* SrY2O4 (Cmcm, orthorhombic), missing Y atom (VY): HSE06 hybrid DFT charge-state transition level (2-/3-) referenced to the VBM 1.63 eV, charge-state transition level (2-/3-) under the CBM 3.07 eV
* Cu4Mo5O17 (P-1), (1-10) surface, ending in O over Cu, O and 2 O: r2SCAN meta-GGA surface energy γ 0.41 J/m2
* C7H3AgN2O6 (P21/c, monoclinic), (001) slab, O-terminated, with Ag beneath: r2SCAN+rVV10 direction-averaged surface stress (tensile positive) -0.2 N/m
* alpha-NaFeO2-type SrHfN2, (10-11) slab, terminated by a half layer of Sr, with N beneath: r2SCAN meta-GGA (remark: The ionisation energy lies outside the usual range, so it may be wrong) direction-averaged surface stress (tensile positive) 0.6 N/m
* ordered GeSe0.25S0.75 (P-1, triclinic), N substituting for S (NS), site 2i at 0.21 0.69 0.15: r2SCAN+rVV10 with HSE06 band edges (remark: further charges may be stable) number of unpaired electrons in the 0 charge state 1, number of unpaired electrons in the -1 charge state 0.00
* Ba3Sc2O6 (I4/mmm, tetragonal), (103) slab, Ba-terminated, with 2 O beneath, from the bulk band edges: r2SCAN meta-GGA EA 0.77 eV
* Pb4Zr3TiO12 (Cm, monoclinic), (010) slab, terminated by a half layer of Pb2Zr2O2, with O beneath, from the bulk band edges: r2SCAN meta-GGA EA 1.78 eV
* Sr3In2P4 (Pnnm, orthorhombic), (110) slab, P-terminated, with In, Sr and P beneath, from the bulk band edges: HSE06 hybrid DFT EA 3.22 eV